* LaYHf2O7 (Imma), neutral Hf-on-La antisite, 44-atom cell, from the pure elements: MACE-MPA-0 (machine-learned potential) ΔE<sub>f</sub> 1.43 eV
* GaAlN<sub>2</sub> (#156), (11-20)-oriented surface, 9.5 Å thick layer: PBE VBM depth below vacuum 5.80 eV
* FeNiB<sub>2</sub> (#119): PBE magnetization M 0.27 μB/atom
* InGaAsBi (#160), (11-20)-oriented surface, 11.0 Å thick layer: r2SCAN calculated direct band gap 0.572 eV
* NaPt<sub>3</sub>B (#191), neutral missing B atom, 30-atom host supercell: PBEsol electronic DOS in a window of about ±0.4 eV centered on the Fermi energy 0.355 states/eV per atom
* CsKSnCl<sub>6</sub> (#216), (110)-oriented surface, 3.7 Å thick layer: HSE06@PBE CBM depth below vacuum 3.81 eV
* α-quartz GeO2 (P3221), (0001) surface, 9.5 Å film: PBEsol calculated E<sub>gap</sub> 3.52 eV [experiment: bulk GeO2 (hexagonal, quartz type, P3121): band gap 6.6 eV]
* NiNbO<sub>4</sub> (#13), (001)-oriented surface, 9.9 Å thick layer: r2SCAN CBM depth below vacuum 6.98 eV
* FePtSi4 (R-3m), (11-20) surface, 3.8 Å film: PET-OMat-S (machine-learned potential) surface formation energy 1.34 J m⁻²
* TiHfCN (R3m): PBEsol cell length a 3.126 Å, length of lattice vector c 15.25 Å, crystallographic density D<sub>x</sub> 9.744 g/cc, average distance from each atom to its closest neighbor 2.187 Å, minimum atomic pair distance r<sub>min</sub> 2.159 Å
* PtNiSi<sub>2</sub> (#31), (100)-oriented surface, 7.0 Å thick layer: MACE-MPA-0 (machine-learned potential) surface formation energy 1.59 J m⁻²
* tungsten mononitride (WN) (#186), (10-10)-oriented surface, 10.1 Å thick layer: LDA (remark: doubtful: it includes the strain energy of another functional's geometry) surface formation energy 1.79 J m⁻²
* monoclinic Sn2TeSSe2 (#10): PBEsol+D3(BJ) (remark: doubtful: it includes the strain energy of another functional's geometry) ΔE<sub>f</sub> -0.32 eV per atom
* beryllium telluride (BeTe) (#216): LDA cell length a 5.571 Å, crystallographic density D<sub>x</sub> 5.249 g/cc, average distance from each atom to its closest neighbor 2.412 Å, mean nearest-neighbour (NN) distance of tellurium for a coordination number of 4 2.412 Å [experiment: a = 5.626 Å (sphalerite, 298 K), density 5.09 g/cm³ (zincblende, calculated (X-ray) density)]
* Sc<sub>3</sub>Ga<sub>2</sub>N<sub>5</sub> (#12): PBEsol volume per atom 10.5 Å3/atom
* Sn<sub>2</sub>SeTe (#12), freestanding sheet, 1-layer: rev-vdW-DF2 orientationally averaged effective hole mass (harmonic average) 0.072 m0
* Ni<sub>2</sub>Cu<sub>5</sub> (#166), (11-20)-oriented surface, 5.1 Å thick layer: PBE electronic DOS in a window of about ±0.2 eV centered on the Fermi energy 0.850 states/eV per atom, DOS spin polarization near E<sub>F</sub> -46.71 %, largest atomic spin magnetic moment 0.505 μB
* AlCu, slab cut parallel to the (001) plane, thickness ≈ 13 Å, indices referred to the ordered cell, Au substituted for the outermost Cu: r2SCAN work function φ 4.78 eV
* Ru<sub>3</sub>Os (#44): PBE crystallographic density D<sub>x</sub> 14.75 g/cc, average distance from each atom to its closest neighbor 2.662 Å, cell length a 2.729 Å, b-axis length 8.611 Å, length of lattice vector c 4.728 Å, mean nearest-neighbour (NN) distance of osmium for a coordination number of 12 2.698 Å
* Ga2Se3, (010) film, about 12 Å thick, with Te for the outermost Se: HSE06@PBE calculated direct band gap 2.109 eV
* BiSc3Se2Te3S, sheet: PBEsol0 calculated E<sub>gap</sub> 2.19 eV
* HfZrSe<sub>3</sub>S<sub>3</sub> (#6), S-site O (site 3 of 3), 1 in every 12 substituted: PBE calculated energy of the lowest unoccupied state relative to the highest occupied state 0.177 eV
* silicon carbide (SiC) (#5), C-site As (site 2 of 3), 1 in every 15 substituted: PBE+D3 electronic DOS in a window of about ±0.4 eV centered on the Fermi energy 0.115 states/eV per atom
* α-titanium tribromide, freestanding sheet, 1-layer: LDA work function φ 5.30 eV
* theta-tantalum nitride (#187), neutral missing Ta atom, 36-atom host supercell: PBE average nearest-neighbor outward relaxation at the defect site 0.102 Å, maximum host-atom displacement Δr<sub>max</sub> 0.154 Å
* Si<sub>2</sub>CGe (#115), C-site P, 1 in every 8 substituted: PBEsol cell length a 3.508 Å, length of lattice vector c 5.033 Å, average of the 4 shortest interatomic distances from the doping site 2.351 Å, relative change in volume per atom 3.978 %
* Mo<sub>3</sub>B<sub>2</sub> (#127), neutral missing Mo atom (6-fold site), 30-site supercell, μ_B at the B-rich limit: r2SCAN ΔE<sub>f</sub> 2.01 eV
* W<sub>2</sub>S<sub>3</sub>Se (#31), neutral missing W atom (next to 3 S and 3 Se), 24-atom cell, chemical potentials of the pure elements: PBE+D3(BJ) ΔE<sub>f</sub> 5.24 eV
* cadmium tin phosphide chalcopyrite: r²SCAN+D3(BJ) ΔE<sub>f</sub> -0.17 eV per atom [experiment: formation enthalpy -89.8 kJ/mol, or -0.233 eV/atom]
* PdCd<sub>3</sub>, slab cut parallel to the (111) plane, ca. 7 Å thick, outermost cadmium exchanged for aluminum: PBEsol work function φ 4.55 eV
* Hf<sub>3</sub>Rh<sub>3</sub>SiGe<sub>2</sub> (#174): PBEsol (remark: doubtful: the cell and its end members may not have kept one structure) formation energy referenced to the P-62m phases of HfRhGe and HfRhSi 0.663 meV/atom
* MgMn<sub>6</sub>Sn<sub>6</sub> (#191): r2SCAN ΔE<sub>f</sub> -0.05 eV per atom